r2SCAN run on Ga4SnO7 (space group Pmn21) finished: per-axis rms displacement of Ga atoms from equilibrium at 298 K = 0.090 Å, per-axis rms displacement of Sn atoms from equilibrium at 298 K = 0.100 Å, per-axis rms displacement of O atoms from equilibrium at 298 K = 0.112 Å
r²SCAN+U run on MnMg2F6 (space group P-31m) finished: per-axis rms displacement of Mg atoms from equilibrium at 298 K = 0.083 Å, per-axis rms displacement of Mn atoms from equilibrium at 298 K = 0.081 Å, per-axis rms displacement of F atoms from equilibrium at 298 K = 0.097 Å
r²SCAN+U run on double perovskite WNiBa2O6 finished: per-axis rms displacement of Ba atoms from equilibrium at 298 K = 0.074 Å, per-axis rms displacement of Ni atoms from equilibrium at 298 K = 0.067 Å, per-axis rms displacement of W atoms from equilibrium at 298 K = 0.054 Å, per-axis rms displacement of O atoms from equilibrium at 298 K = 0.080 Å
r2SCAN run on GdPS (space group Pnma) finished: per-axis rms displacement of Gd atoms from equilibrium at 298 K = 0.074 Å, per-axis rms displacement of P atoms from equilibrium at 298 K = 0.083 Å, per-axis rms displacement of S atoms from equilibrium at 298 K = 0.077 Å